{"formula": "Nb2MnO6", "sg": "P42/mnm", "xc": "DFT-PBEsol", "electron effective mass [m_e]": 1.50}
{"formula": "BiI3", "sg": "P-31m", "xc": "r2SCAN+rVV10", "electron effective mass [m_e]": 0.39}
{"formula": "Al3B5N8", "sg": "Imm2", "case": "at 3 GPa", "xc": "rev-vdW-DF2", "electron effective mass [m_e]": 0.83}
{"formula": "TiGe3O6", "sg": "P4/mmm", "xc": "DFT (LDA)", "electron effective mass [m_e]": 0.25}
{"formula": "ordered Hf0.5Zr0.5O2", "sg": "P-4m2", "xc": "WC", "electron effective mass [m_e]": 0.87}
{"formula": "MgZn7Te8", "sg": "Pm", "xc": "DFT-PBEsol", "electron effective mass [m_e]": 0.10}
{"formula": "ScLu4LiS8", "sg": "F-43m", "xc": "LAK", "electron effective mass [m_e]": 0.65}
{"formula": "hexagonal diamond Si", "sg": "P63/mmc", "case": "uniaxially strained by +1.6% along [0001]", "xc": "DFT (r2SCAN)", "electron effective mass [m_e]": 0.27, "experimental value": "unstrained Si (phase not stated): electron mass = 0.19 m_e (smallest effective mass)"}
{"formula": "ordered In0.5Ga0.5N", "sg": "Cm", "xc": "DFT-PBE", "electron effective mass [m_e]": 0.05}
{"formula": "ordered Mg0.5Cd0.25Zn0.25S", "sg": "P3m1", "xc": "DFT-PBEsol", "electron effective mass [m_e]": 0.20}
{"formula": "Na3AgS2", "sg": "Ibam", "case": "+0.5% biaxial strain in the (001) plane", "xc": "DFT-PBEsol", "electron effective mass [m_e]": 0.38}
{"formula": "AlInO3", "sg": "R32", "xc": "DFT (LDA)", "electron effective mass [m_e]": 0.25}
{"formula": "GaSbO4", "sg": "P3121", "xc": "DFT-PBE", "electron effective mass [m_e]": 0.41}
{"formula": "ZrCdO3", "sg": "R3c", "case": "uniaxially strained by -1.5% along [1-100]", "xc": "DFT-PBE", "electron effective mass [m_e]": 0.42}
{"formula": "MgPb2Se2Te", "sg": "P-3m1", "case": "uniaxially strained by +2.4% along [0001]", "xc": "DFT (LDA)", "remark": "doubtful: the gap is so narrow that the bands may be inverted", "electron effective mass [m_e]": 0.20}
{"formula": "CsCl-type RbBr", "case": "uniaxially strained by +2.25% along [110]", "xc": "DFT-PBE", "electron effective mass [m_e]": 0.33}
{"formula": "CdSiO3", "sg": "C2/m", "xc": "DFT (r2SCAN)", "electron effective mass [m_e]": 0.31}
{"formula": "Na2MgSe2", "sg": "Ibam", "case": "+1.2% uniaxial strain along [001]", "xc": "DFT (LDA)", "electron effective mass [m_e]": 0.20}
{"formula": "ZrSSe", "case": "atomically thin sheet, strained +2% along both in-plane axes", "xc": "GFN1-xTB (tight binding)", "electron effective mass [m_e]": 1.21}
{"formula": "HfSiO4", "sg": "Fmmm", "case": "(100) biaxial strain, ε = -1.2%", "xc": "DFT-PBEsol", "electron effective mass [m_e]": 0.74}
{"formula": "Sn3CdO4", "sg": "P4mm", "xc": "rev-vdW-DF2", "electron effective mass [m_e]": 0.95}
{"formula": "B5P2As2Sb", "sg": "I-4m2", "xc": "PW91", "electron effective mass [m_e]": 0.35}
{"formula": "ordered Sn0.875Ge0.125O", "sg": "Cm", "xc": "DFT (LDA)", "electron effective mass [m_e]": 0.30}
{"formula": "NbBiBa2O6", "sg": "Pmm2", "xc": "DFT (r2SCAN)", "remark": "doubtful", "electron effective mass [m_e]": 1.57}